1. ZnSiN2 [P-42c]: HSE06 calculated bandgap 4.14 eV